TlMgTeI (P3m1) by r2SCAN+rVV10 => electron effective mass in the ab plane 0.58 m0, electron m* (∥ c) 0.28 m0